An O vacancy (charge 0; 2.2 Å into the amorphous SiO2 from the interface; nearest its centre are Si at 1.3 Å, Si at 1.4 Å and O at 2.2 Å) in a stack of SiO₂ film on the Si(111) substrate was studied in PBEsol on HSE06 geometries (remark: atoms' shifts narrowly missed their lab check; one small model of the interface), where its defect-induced initial-state Si 2p core-level shift for one atom 1.3 Å from the defect center equals -0.20 eV, its defect-induced initial-state Si 2p core-level shift for one atom 1.4 Å from the defect center equals -0.27 eV, its defect-induced initial-state O 1s core-level shift for one atom 2.2 Å from the defect center equals 0.01 eV, its defect-induced initial-state O 1s core-level shift for one atom 2.3 Å from the defect center equals 0.03 eV, its defect-induced initial-state O 1s core-level shift for one atom 2.4 Å from the defect center equals -0.03 eV and its defect-induced initial-state O 1s core-level shift for one atom 2.5 Å from the defect center equals 0.04 eV.
A Si dangling bond (backed by two Si and one O) with added Br (charge 0; 0.2 Å into the Si from the Si/SiO2 interface at the channel's upper face; nearest its centre are Br at 1.1 Å, Si at 1.1 Å and O at 2.4 Å) in a stack of HfO₂/SiO₂/Si(001) was studied in PBEsol on HSE06 geometries (remark: atoms' shifts narrowly missed their lab check; one small model of the interface), where its defect-induced initial-state Si 2p core-level shift for one atom 1.1 Å from the defect center equals 0.70 eV, its defect-induced initial-state O 1s core-level shift for one atom 2.4 Å from the defect center equals 0.22 eV, its defect-induced initial-state Si 2p core-level shift for one atom 2.6 Å from the defect center equals 0.03 eV, its defect-induced initial-state Si 2p core-level shift for one atom 2.8 Å from the defect center equals 0.05 eV, its defect-induced initial-state O 1s core-level shift for one atom 3.0 Å from the defect center equals -0.03 eV and its defect-induced initial-state O 1s core-level shift for one atom 3.2 Å from the defect center equals -0.06 eV.